Calculated properties

crystal, space group, system, method, remark, result
TaWMoN3, "R3, No. 146", with +0.75% equibiaxial strain applied parallel to (0001), DFT-PBE, -, cell parameter a 5.068 Å; c lattice constant 8.577 Å
InHF2, "P4/mmm, No. 123", "H(i)[0], supercell size: 32 atoms", DFT-PBE, -, maximum host-atom displacement 0.035 Å
Sb2SeTe2, "C2/m, No. 12", "Bi(Te) (6-fold site), 1 out of 12", PBE+D3(BJ), -, cell parameter a 7.185 Å; lattice parameter b 4.215 Å; c lattice constant 19.60 Å; mean dopant-site bond length (CN = 6) 3.116 Å; ΔV/V (per-atom volumes) -0.600 %
Ga5As4Sb, "R3m, No. 160", "(11-20)-oriented surface, d_slab = 4.1 Å", DFT-PBE, -, IP 5.13 eV
Mg5ZnO6, "Cmmm, No. 65", "v(O)[0] (site 3 of 4), 24-atom host supercell, chemical potentials taken from the elemental phases", DFT-PBEsol, -, E_form 5.66 eV
Mg4Ti2SiGeO12, "R3, No. 146", -, DFT (LDA), doubtful: it includes the strain energy of another functional's geometry, formation energy referenced to the R3 phases of Mg2TiGeO6 and Mg2TiSiO6 3.095 meV per atom
BiSb5Te6, P3m1, "Pb substituting for Sb (site 3 of 5), 1 in 15", DFT (LDA), -, theoretical gap between the highest occupied and lowest unoccupied levels 0.000 eV
YSc2N3, "P-3m1, No. 164", "Hf(Sc), 1 out of 8", DFT-PBE, -, DOS near E_F (about ±0.4 eV) 0.082 states/eV per atom
NiCu3, "R-3m, No. 166", "(11-20)-oriented surface, d_slab = 5.0 Å", DFT-PBE, -, DOS near E_F (about ±0.2 eV) 0.721 states/eV per atom; spin polarization near the Fermi level -39.35 %; largest on-site spin moment 0.491 Bohr magnetons
Hf2CN, "P4/mmm, No. 123", -, DFT (LDA), -, DOS near E_F (about ±0.4 eV) 0.220 states/eV per atom; formation energy referenced to the Fm-3m phases of HfN and HfC -59.06 meV per atom
Ta2NbN3, "P-62c, No. 190", "Ta(Nb)[0], supercell size: 36 atoms", DFT-PBEsol, -, DOS near E_F (about ±0.4 eV) 0.114 states/eV per atom
NaGaTe2, I4/mcm, -, GW (G0W0@PBE), doubtful, theoretical bandgap 0.75 eV
Sn2STe, "Cm, No. 8", "(010)-oriented surface, d_slab = 6.4 Å", DFT-PBEsol, -, surface energy per unit area 0.43 J/m^2
Cs2MnS2, "Ibam, No. 72", -, DFT-PBEsol, -, theoretical largest energy gap near the Fermi level 0.995 eV; theoretical gap between the highest occupied and lowest unoccupied levels 0.995 eV
Al3AsSb2, "Cm, No. 8", -, DFT-PBEsol, -, cell parameter a 7.348 Å; lattice parameter b 12.74 Å; c lattice constant 4.250 Å
NbSTe, "R3m, No. 160", "free-standing 2D crystal, layer count 1", MS2, -, DOS near E_F (about ±0.2 eV) 1.100 states/eV per atom